At the transition-state theory on HSE06-D3(BJ)//r2SCAN+rVV10 level, the reaction O-H* + MoOF4 → O-MoOF3* + HF at a full inhibitor layer of bis(dimethylamino)dimethylsilane (bound by SiMe2(NMe2)2 + H* → SiC4H12N* + C2H7N; 2.1 per nm²) on amorphous SiO2 with 4.1 OH per 100 Å² of surface (1.45 nm² supercell, gas pressure 10 Pa) (remark: not checked against measurements; one patch of a glass that a learned potential made; the slab has a lower form; with estimated vibrations) shows a Arrhenius activation energy of the reaction from the adsorbed state (400 °C) of 1.28 eV, a log10 of the rate constant of the reaction from the adsorbed state in s⁻¹ (400 °C) of 3.6, a log10 of the reverse rate constant in s⁻¹ (400 °C) of 10.8 and a log10 of the reaction probability per collision (400 °C) of -7.3.
At the transition-state theory on optB88-vdW//r2SCAN+rVV10 level, the reaction N-H* + MoF6 → N-MoF5* + HF at a full inhibitor layer of acetic acid (bound by AcOH + NH2* → C2H3O2* + NH3; 4.3 per nm²), less one molecule per cell, on amorphous Si3N4 with 4.3 NH2 and 4.3 NH per nm² (1.16 nm² cell, gas at 10 Pa) (remark: not checked against measurements; its edge-sharing tetrahedra may be unusually reactive; one patch of a glass that a learned potential made; the slab has a lower form; with estimated vibrations) shows a Arrhenius activation energy of the reaction from the adsorbed state (400 °C) of 1.22 eV, a log10 of the rate constant of the reaction from the adsorbed state in s⁻¹ (400 °C) of 4.1, a log10 of the reverse rate constant in s⁻¹ (400 °C) of 2.4, a Arrhenius activation energy of desorption of the gaseous product (400 °C) of 0.38 eV, a log10 of the rate constant of desorption of the gaseous product in s⁻¹ (400 °C) of 12.6 and a log10 of the reaction probability per collision (400 °C) of -7.5.
According to transition-state theory on r2SCAN+rVV10, the reaction Mo(PhEt)2 → C16H19Mo* + H* (by C-H scission; Mo(PhEt)2 = bis(ethylbenzene)molybdenum) at a full inhibitor layer of butanethiol (bound by BuSH → C4H9S* + ½ H2; 5.9 per nm²) on clean Mo(110) (1.54 nm² supercell, gas pressure 10 Pa) (remark: not checked against measurements; from a constrained structure, not a true saddle; the inhibitors move aside, over an unknown barrier; with estimated vibrations) has a Arrhenius activation energy of the reaction from the adsorbed state (250 °C) of 4.35 eV, a log10 of the prefactor of the reaction from the adsorbed state in s⁻¹ (250 °C) of 12.5 and a log10 of the rate constant of the reaction from the adsorbed state in s⁻¹ (250 °C) of -29.4.
According to transition-state theory on r2SCAN+rVV10, the reaction RuCp2 → C10H9Ru* + H* (by C-H scission, on the surface's metal atoms; RuCp2 = bis(cyclopentadienyl)ruthenium) at a full inhibitor layer of pyridine (bound by pyridine → C5H4N* + ½ H2; 4.5 per nm²), less one molecule per cell, on bare TiN(100) (1.78 nm² cell, gas at 10 Pa) (remark: not checked against measurements; a higher saddle may lie on the way; from a constrained structure, not a true saddle; other bonds change too; the inhibitors move aside, over an unknown barrier; with estimated vibrations) has a Arrhenius activation energy of the reaction from the adsorbed state (250 °C) of 3.15 eV, a log10 of the prefactor of the reaction from the adsorbed state in s⁻¹ (250 °C) of 12.8, a log10 of the rate constant of the reaction from the adsorbed state in s⁻¹ (250 °C) of -17.6, a log10 of the reverse rate constant in s⁻¹ (250 °C) of -2.0 and a log10 of the reaction probability per collision (250 °C) of -29.2.